hexagonal Hf<sub>5</sub>Ge<sub>3</sub> in P6<sub>3</sub>/mcm | r2SCAN | volume 19 Å³ per atom
VGe2 in P6222 | r2SCAN | volume 14 Å³ per atom
trigonal ScTaC in P-3m1 | r2SCAN | formation energy -0.6 eV per atom
Hf2Ni in I4/mcm | r2SCAN+DMFT at 600 K with a fixed double counting, paramagnetic | paramagnet's gap by DMFT 0.0 eV | mass enhancement by DMFT 1.03 | electronic heat capacity coefficient γ by DMFT, per formula unit 4.5 mJ/(mol K²) | largest instantaneous local moment along one axis by DMFT 1.01 μB | paramagnet's largest lasting local moment along one axis by DMFT 0.03 μB; vs measured: band gap 0 eV (C16, a metal, no gap)